DFT results

Calculations on tin on the zinc site complexed with a zinc vacancy defect in wurtzite OZn [P63mc, hexagonal] (charge +1, spin 1/2, about C1 symmetry, nucleus: O with 3 Zn at 2.00 to 2.01 Å, with the most spin) with HSE06 yield an isotropic ¹⁷O hyperfine constant A_iso of -54.8 MHz, a ¹⁷O anisotropic HFCC A_aniso (A∥ = A_iso + 2A_aniso) of -126 MHz, a ¹⁷O quadrupole coupling constant of -13.3 MHz, an asymmetry parameter η of 0.03, a Voronoi spin population of the atom of 0.864 electrons and a s contribution to the site's PAW-sphere spin magnetisation of 0.013 electrons.
With r2SCAN+rVV10, we obtain for Sn(NEtMe)4 adsorbed on bare Cu(111) (coverage 0.67 per nm², intact) (remark: partly dissociated, with a bond stretched by over 18%; at best metastable, as a reacted form is lower in r2SCAN+rVV10) a length of the shortest adsorbate-to-surface Sn-Cu bond of 2.69 Å, a length of the shortest adsorbate-to-surface N-Cu bond of 2.01 Å, a largest Δr(Sn–N) upon adsorption of 0.428 Å, a largest Δr(C–N) upon adsorption of 0.022 Å and a largest Δr(C–H) upon adsorption of -0.013 Å.
Calculations on the gas-phase reaction La(OEt)3 → La(OH)(OEt)2 + C2H4 with r2SCAN-D4//PBE0-D3(BJ) (remark: not checked against measurements) yield a ΔH_298K for the reaction of 66.3 kJ/mol.
With r2SCAN on r2SCAN+rVV10 geometries, we obtain for the reaction Si-O + HCl → Si-Cl + H-O of one molecule with one Si-O bond in porous organosilicate glass (SiCOH) with a CH3:Si ratio of 2:3 (Si27C18O45H54 model) (at the bond with the lowest transition state found) (remark: barely checked against measurements; the glass is a bond-switching model; probably about 0.2 eV too low, to judge by coupled cluster on molecules; a higher saddle may lie on the way) an activation energy relative to the molecule's lowest-energy state next to the bond of 1.31 eV.
Calculations on Mo(CO)6 adsorbed on a full inhibitor layer of 3-hexyne (bound by hexyne → C6H9* + ½ H2; 3.4 per nm²), less one molecule per cell, on bare W(110) surface (1.48 nm² cell, gas at 10 Pa) with transition-state theory on optB88-vdW//r2SCAN+rVV10 (remark: not checked against measurements; the adsorbed molecule has taken so much charge that it has all but reacted; with estimated vibrations) yield a log₁₀ of the equilibrium fractional surface coverage of the undissociated molecule at 250 °C, reactions excluded of 0.0.
With scalar-relativistic PBE0, we obtain for the Os–Bi pair (neutral atoms, isolated) (lowest electronic state found, relative to the separate atoms) (remark: not checked against measurements) a potential energy of interaction with the atoms 0.45 Å apart of 8206.5 eV, a potential energy of interaction with the atoms 0.5 Å apart of 5699.3 eV, a potential energy of interaction with the atoms 0.6 Å apart of 2978.3 eV, a potential energy of interaction with the atoms 0.7 Å apart of 1674.4 eV, a potential energy of interaction with the atoms 0.8 Å apart of 983.4 eV and a potential energy of interaction with the atoms 0.9 Å apart of 598.7 eV.
Calculations on RhGa3 [Cmcm] (r2SCAN structure, axes a < c < b) with r2SCAN + Boltzmann transport with a constant relaxation time (remark: this method missed its lab check on Hall coefficients for a constant mean free path) yield an ordinary low-field Hall coefficient RH for B ∥ a at 295 K (negative for electrons) of 5.45 ×10⁻¹⁰ m³/C, an ordinary RH at 295 K (H ∥ b, low-field limit, negative if electron-like) of 3.23 ×10⁻¹⁰ m³/C, a normal Hall coefficient at 295 K in a weak magnetic field parallel to c (negative for n-type conduction) of 2.21 ×10⁻¹⁰ m³/C and a directionally averaged low-field Hall coefficient R0 at T = 295 K of 3.63 ×10⁻¹⁰ m³/C.
With ωB97M-V//PBE0-D3(BJ), we obtain for the gas-phase reaction VCl → V + Cl (remark: a ground state's spin is unsure) a bond dissociation enthalpy, ΔH_298 of 418.7 kJ/mol, a Gibbs free energy change of the reaction at 298 K and 1 bar of 391 kJ/mol, a Gibbs free energy change of the reaction at 500 K and 1 bar of 372 kJ/mol and a Gibbs free energy change of the reaction at 700 K and 1 bar of 352 kJ/mol.
Calculations on the gas-phase reaction Pt(MeCp)Me3 + HF → PtMe3F + MeCpH with ωB97M(2)//PBE0-D3(BJ) (remark: not checked against measurements) yield a ΔH_298K for the reaction of 154.9 kJ/mol.
With LAK on r2SCAN geometries, we obtain for an In atom (bonded to 6 O; 3.97 Å from the defect) at interstitial H (charge +1; as a hydroxyl; nearest metals In at 2.5 Å, Zn at 2.6 Å, In at 2.8 Å, In at 2.8 Å and Zn at 2.8 Å) in amorphous In-Ga-Zn-O (In:Ga:Zn = 3:1:1) (remark: such values missed their lab check, which had only other elements; a learned potential made the glass; includes a lasting rearrangement of the glass) a ¹¹⁵In quadrupole coupling C_Q (eQV_zz/h) of -174 MHz.
With ωB97M-V//ωB97X-D3(BJ), we obtain for the bimolecular gas-phase addition step SiH4 + MoO2F2 → MoH(O)(SiH3O)F2 (remark: not checked against measurements) a H(TS) − H(separated reactants) at 298 K on the singlet (S = 0) surface of 72.9 kJ/mol.
With r2SCAN, we obtain for zinc on the silicon site in NiSi [Pnma, orthorhombic] (remark: not checked against measurements) an E_sol(Zn), μ_Zn = E_bulk(Zn), μ_Si = E_bulk(Si) of 0.46 eV.